Compound & Space group & Functional & net spin moment [μB/atom] \\
\hline
Na$_{5}$VO$_{4}$F$_{2}$ & #4 & r2SCAN & 0.00 \\
Tl$_{2}$CrBr$_{4}$ & #123 & r2SCAN+U+rVV10 & 0.00 \\